According to r2SCAN meta-GGA, Ti6N5 (space group C2/m, No. 12) has a ρ_calc of 5.23 g/cc, an energy above the lowest-energy combination of other phases of -31 meV per atom, a crystal binding energy relative to isolated atoms of 6.59 eV per atom and a N(E_F) of 0.45 per eV per atom. According to r2SCAN meta-GGA, ZrNH (space group F-43m) has a relative total energy ΔE of the ZrBeSi-type polymorph of 60 meV per atom. According to r2SCANh, Ca3N2 (space group Pn-3m, No. 224) has a calculated smallest direct gap of 2.23 eV, a ρ_calc of 2.64 g/cc and an energy above the lowest-energy combination of other phases of 426 meV per atom. In experiments on Ca3N2 (cubic, Ia-3), the density is 2.63 g/cm³ (X-ray). In experiments on Ca3N2 (α, anti-bixbyite, Ia-3), the band gap is 1.55 eV. At the r2SCAN+U level, Ba2Sr6Ti5Re3O24 (space group R-3, No. 148) shows a ρ_calc of 6.65 g/cc, an energy above the lowest-energy combination of other phases of 23 meV per atom and a N(E_F) of 0.05 per eV per atom.